We ran the Wannier-Mott model (on r2SCAN's masses and permittivity) on rhombohedral AcLiTeF2 (No. 166) and found that its exciton binding energy E_b (Wannier–Mott model) is 0.238 eV and its Wannier-Mott exciton radius is 7.1 Å.